Calculated properties

PET-MAD-S 1.6 (machine-learned potential) predicts that C1 Si4 [Imm2] (+1.5% isotropic strain within the (001) plane) has a volume of 15.8 A^3/atom. PET-OMAD-S (machine-learned potential) predicts that the aluminum titanium oxide Al2Ti2O7 [C2/c] (uniaxially strained by +2.25% along [001]) has a volume of 12.3 A^3/atom. r²SCAN gives Cd5S3SeTe [R3m] a volume of 22.3 A^3/atom. PET-OMat-S (machine-learned potential) gives the La-Ru-Sn compound La3RuSn [Pm-3m] a volume of 32.5 A^3/atom.